We ran r2SCAN+rVV10 on the reaction Si-H + H2 → Si-H + H2 of one molecule with one Si-H bond in a-SiCN:H (21 at.% H, Si46N32C26H28) (at one 1.47 Å bond picked for a low transition state, with the attacked Si bonded to 1 H, 2 N and 1 C, and the leaving H to 1 Si, in the product) (remark: the glass is a bond-switching model) and found that its internuclear distance r between the target silicon and the molecule's hydrogen atom that attacks it is 1.47 angstrom.